## Si substituting for Hf at the (-111) twin boundary in monoclinic HfO2, q = 0, 1 solute atom per 1.32 nm²
HSE06 results
remark: not checked against measurements
minimum segregation energy over all sites, relative to a substitutional site in bulk HfO2 (negative if bound): -1.54 eV